Within PBEsol, Ru2CoSn (Fm-3m) is found to have a lattice constant a of 6.114 Å, a density of 11.04 g/cm³, a mean distance to the nearest neighbour of 2.647 Å and a shortest distance between two atoms of 2.647 Å.
Within PBEsol, the (11-20) surface of NiAl (R-3m) (5.4 Å film) is found to have a density of states within about 0.2 eV of the Fermi level of 0.589 states/eV per atom.
SnSiGe2O8 (Immm) was studied in SevenNet-l3i5+D3(BJ) (machine-learned potential), where its bulk modulus equals 209 GPa.
Co2Cu (P-3m1) was studied in PBEsol, where its transverse speed of sound in a polycrystal equals 3.170 km/s and its elastic Debye temperature equals 478.4 K.
ordered Al0.5Ga0.5P (P-4m2) was studied in CHGNet 0.3.0 (machine-learned potential), where its volume equals 20.9 Å³/atom.
An As-for-Se substitution in MoSSe (P-6m2) (doped at 1 in 8, biaxially strained by +2% in the (0001) plane) was studied in PET-OMat-S (machine-learned potential) (remark: doubtful: it includes the strain energy of another functional's geometry), where its substitution energy equals 1.26 eV.
The (100) surface of CuSn4AuBi4 (C2) (6.6 Å film) was studied in PBE (remark: doubtful), where its density of states within about 0.2 eV of the Fermi level equals 0.375 states/eV per atom.
Within PBE, a neutral vacancy on the Ta sublattice in ditantalum silicide (I4/mcm) (supercell of 24 atoms) is found to have a mean outward shift of the defect site's first shell of neighbours of -0.022 Å and a largest shift of a host atom of 0.177 Å.
Within PBEsol, NbCrAlC (P-6m2) is found to have an energy of formation of -0.35 eV/atom.
Within HSE06, WTi3O8 (Cmmm) is found to have a largest spin moment on one atom of 0.484 μB.
Within PET-MAD-S 1.6 (machine-learned potential), In2GaN3 (I-4m2) is found to have a volume of 14.1 Å³/atom.
Within LDA, a (10-10) surface slab of AuAgSn2 (approx. thickness 7 Å, Pd instead of the outermost Sn) is found to have a mean distance to the nearest neighbour of 2.630 Å, a height between the outermost atoms of 4.178 Å and a distance from a replaced site to the nearest atom of the rest of the film of 2.641 Å.
Within PBEsol, a (001)-oriented surface of Hg2P3Cl (C2/c) (film thickness 7.5 Å) is found to have an ionization energy of 5.29 eV.
Within PBEsol, Sc2Al3GaN6 (Cm) is found to have a mean electron mass of 0.44 m_e.
Within optB88-vdW, neutral antisite Fe on the Sb sublattice in skutterudite iron triantimonide (supercell of 32 atoms) is found to have a density of states within about 0.4 eV of the Fermi level of 0.811 states/eV per atom, a spin polarisation near the Fermi level of -46.73 %, a net spin moment of the cell of 8.768 μB and a largest spin moment on one atom of 2.476 μB.
Al6As4SbP (C222) was studied in LDA, where its Vickers hardness (empirical estimate) equals 6.286 GPa, its longitudinal speed of sound in a polycrystal equals 5.869 km/s, its transverse speed of sound in a polycrystal equals 3.343 km/s and its elastic Debye temperature equals 390.0 K.